* gaseous Ni(CO)2(PH3), name: dicarbonyl(phosphine)nickel: binary-encounter-Bethe (BEB) theory on Hartree-Fock orbitals with an ωB97M-V threshold (remark: not checked against measurements; its ionization threshold is unsure; Hartree-Fock's electronic state may differ from DFT's) total electron-impact ionization cross section at 50 eV 10.8 Å², total electron-impact ionization cross section at 70 eV 12.1 Å², total electron-impact ionization cross section at 100 eV 12.4 Å², total electron-impact ionization cross section at 200 eV 11.0 Å², total electron-impact ionization cross section at 500 eV 7.15 Å², total electron-impact ionization cross section at 1000 eV 4.55 Å²
* gaseous InMe(O2CH), name: (formato)(methyl)indium: binary-encounter-Bethe (BEB) theory on Hartree-Fock orbitals with an ωB97M-V threshold (remark: not checked against measurements) total electron-impact ionization cross section at 50 eV 10.1 Å², total electron-impact ionization cross section at 70 eV 11.0 Å², total electron-impact ionization cross section at 100 eV 11.1 Å², total electron-impact ionization cross section at 200 eV 9.36 Å², total electron-impact ionization cross section at 500 eV 5.84 Å², total electron-impact ionization cross section at 1000 eV 3.64 Å²
* gaseous IrCp(C2Me2), name: (2-butyne)(cyclopentadienyl)iridium: binary-encounter-Bethe (BEB) theory on Hartree-Fock orbitals with an ωB97M-V threshold (remark: not checked against measurements; Hartree-Fock's electronic state may differ from DFT's) total electron-impact ionization cross section at 50 eV 25.5 Å², total electron-impact ionization cross section at 70 eV 26.8 Å², total electron-impact ionization cross section at 100 eV 26.0 Å², total electron-impact ionization cross section at 200 eV 20.6 Å², total electron-impact ionization cross section at 500 eV 12.1 Å², total electron-impact ionization cross section at 1000 eV 7.33 Å²
* gaseous SiMe2(SiMe3), name: dimethyl(trimethylsilyl)silicon: binary-encounter-Bethe (BEB) theory on Hartree-Fock orbitals with an ωB97M-V threshold (remark: not checked against measurements) total electron-impact ionization cross section at 50 eV 20.9 Å², total electron-impact ionization cross section at 70 eV 21.7 Å², total electron-impact ionization cross section at 100 eV 20.7 Å², total electron-impact ionization cross section at 200 eV 15.8 Å², total electron-impact ionization cross section at 500 eV 9.04 Å², total electron-impact ionization cross section at 1000 eV 5.41 Å²
* gaseous Ir(iPr-amd), name: (N,N'-diisopropylacetamidinato)iridium: binary-encounter-Bethe (BEB) theory on Hartree-Fock orbitals with an ωB97M-V threshold (remark: not checked against measurements; Hartree-Fock's electronic state may differ from DFT's) total electron-impact ionization cross section at 50 eV 31.4 Å², total electron-impact ionization cross section at 70 eV 33.0 Å², total electron-impact ionization cross section at 100 eV 32.0 Å², total electron-impact ionization cross section at 200 eV 25.4 Å², total electron-impact ionization cross section at 500 eV 14.9 Å², total electron-impact ionization cross section at 1000 eV 9.05 Å²
* gaseous Ni(vtms)(CO)2, name: dicarbonyl(vinyltrimethylsilane)nickel: binary-encounter-Bethe (BEB) theory on Hartree-Fock orbitals with an ωB97M-V threshold (remark: not checked against measurements; its ionization threshold is unsure; Hartree-Fock's electronic state may differ from DFT's) total electron-impact ionization cross section at 50 eV 21.1 Å², total electron-impact ionization cross section at 70 eV 23.3 Å², total electron-impact ionization cross section at 100 eV 23.5 Å², total electron-impact ionization cross section at 200 eV 19.8 Å², total electron-impact ionization cross section at 500 eV 12.3 Å², total electron-impact ionization cross section at 1000 eV 7.67 Å²
* gaseous YMe, name: methylyttrium: binary-encounter-Bethe (BEB) theory on Hartree-Fock orbitals with an ωB97M-V threshold (remark: not checked against measurements; Hartree-Fock's electronic state may differ from DFT's) total electron-impact ionization cross section at 50 eV 9.80 Å², total electron-impact ionization cross section at 70 eV 9.46 Å², total electron-impact ionization cross section at 100 eV 8.62 Å², total electron-impact ionization cross section at 200 eV 6.32 Å², total electron-impact ionization cross section at 500 eV 3.53 Å², total electron-impact ionization cross section at 1000 eV 2.10 Å²
* gaseous Cr(acac)3, name: tris(acetylacetonato)chromium: binary-encounter-Bethe (BEB) theory on Hartree-Fock orbitals with an ωB97M-V threshold (remark: not checked against measurements; its ionization threshold is unsure; Hartree-Fock's electronic state may differ from DFT's) total electron-impact ionization cross section at 50 eV 40.7 Å², total electron-impact ionization cross section at 70 eV 44.4 Å², total electron-impact ionization cross section at 100 eV 44.4 Å², total electron-impact ionization cross section at 200 eV 36.7 Å², total electron-impact ionization cross section at 500 eV 22.3 Å², total electron-impact ionization cross section at 1000 eV 13.7 Å²